Simulation summary

| compound | space group | system | theory | remark | result |
|---|---|---|---|---|---|
| CrB-type CaSi | Cmcm | -3% uniaxial strain along [010] | AM05 | - | density of states within about 0.2 eV of the Fermi level 0.420 states/eV per atom; mean Fermi velocity 3.454 10⁵ m/s |
| CuHg3S4 | Pmm2 | +1% biaxial strain in the (010) plane | GGA-PBEsol | - | density of states within about 0.2 eV of the Fermi level 0.407 states/eV per atom; energy relative to the unstrained cell 1.189 meV/atom; mean in-plane stress, positive in tension 0.886 GPa |
| NiAs-type TiAs | P63/mmc | started as NiAs type | GGA-PBE | - | density of states within about 0.2 eV of the Fermi level 0.827 states/eV per atom; mean Fermi velocity 2.911 10⁵ m/s; shear modulus (Hill average) 64.01 GPa; Young's modulus (Hill average) 162.2 GPa; elastic constant C11 164.1 GPa; elastic constant C12 64.61 GPa |
| cubic RuCoAl2 | No. 225 | - | GGA-PBE | - | density of states within about 0.2 eV of the Fermi level 0.516 states/eV per atom; mean Fermi velocity 4.677 10⁵ m/s; shear modulus (Hill average) 112.1 GPa; Young's modulus (Hill average) 281.2 GPa; elastic constant C11 321.8 GPa; elastic constant C12 125.1 GPa |
| MnP-type NiGe | - | +1.12% shear strain between [001] and [010] | LDA | doubtful: the k-mesh, or the interpolation on it, may be too coarse | density of states within about 0.2 eV of the Fermi level 0.268 states/eV per atom |
| tetragonal ordered Sn0.5Ge0.5 | No. 119 | +1.6% biaxial strain in the (001) plane | GGA-PBEsol | - | density of states within about 0.2 eV of the Fermi level 0.128 states/eV per atom; energy relative to the unstrained cell 3.286 meV/atom; mean in-plane stress, positive in tension 1.181 GPa |
| HfTiMoN3 | P3m1 | - | PBE+SOC | - | density of states within about 0.2 eV of the Fermi level 0.531 states/eV per atom |
| trigonal AlBAs2 | No. 164 | - | PBE+D4 | - | density of states within about 0.2 eV of the Fermi level 0.338 states/eV per atom |
| orthorhombic VNbO4 | No. 65 | - | revPBE | - | density of states within about 0.2 eV of the Fermi level 0.579 states/eV per atom; spin polarisation near the Fermi level 88.75 %; largest spin moment on one atom 1.671 μB |
| trigonal NbMoS2Se2 | No. 156 | on the lattice of TiMoS2Se2 | PBE+D3(BJ) | - | density of states within about 0.2 eV of the Fermi level 0.466 states/eV per atom |
| cubic ScFeS3 | No. 221 | - | LDA | - | density of states within about 0.2 eV of the Fermi level 0.994 states/eV per atom; spin polarisation near the Fermi level -68.28 %; largest spin moment on one atom 1.928 μB |
| hexagonal MnRh3B2C2 | No. 187 | +2.4% uniaxial strain along [0001], other dimensions held | r²SCAN | - | density of states within about 0.2 eV of the Fermi level 0.279 states/eV per atom |
| Hf2P | P-62m | +1.5% biaxial strain in the (0001) plane | MS2 | - | density of states within about 0.2 eV of the Fermi level 0.790 states/eV per atom |
| orthorhombic Ti2CuAl | No. 47 | +4.5% shear strain between [001] and [100] | GGA-PBEsol | - | density of states within about 0.2 eV of the Fermi level 0.968 states/eV per atom; energy relative to the unstrained cell 4.114 meV/atom; shear stress 1.948 GPa |
| CoPd2Si6 | Immm | - | GGA-PBE | - | density of states within about 0.2 eV of the Fermi level 0.234 states/eV per atom |
| MoVS4 | - | free-standing 2D crystal, +2% uniaxial strain in its plane, at right angles to a shortest lattice vector, other dimensions held | optB86b-vdW | - | density of states within about 0.2 eV of the Fermi level 0.526 states/eV per atom; energy relative to the unstrained cell 3.976 meV/atom; uniaxial stress, positive in tension 2.244 N/m |